First-principles data

Formula; Space group; System; Functional; Result
Sc4Co3; R-3m, no. 166; using the Sc4Ir3 cell parameters; r²SCAN; bulk modulus B0 62 GPa
InAl4Sb2As3; I-4m2, no. 119; -; PBEsol; CBM effective mass 0.10 mₑ
Hf4TiSe8Te2; P3m1, no. 156; -; r2SCAN+rVV10; cell volume per atom 26 Å^3/atom
TaW7; P4/mmm, no. 123; -; r²SCAN; enthalpy of formation -0.1 eV per atom
Ga2AlB2As5; Cm, no. 8; (010) in-plane biaxial strain of -1%; PBEsol; "E(ε) − E(0) 2.731 meV atom⁻¹; mean in-plane stress (negative in compression) -2.246 GPa"
PdCo3GeSi3; R3, no. 146; -; PET-OMat-S (machine-learned potential); cell volume per atom 12 Å^3/atom
Ba2Fe13O22; Cmce, no. 64; -; r²SCAN; net magnetic moment μ 1.7 μ_B/atom
scheelite-type LuVO4; I41/a; +1.6% biaxial strain in the (001) plane; HSE06; CBM effective mass 2.07 mₑ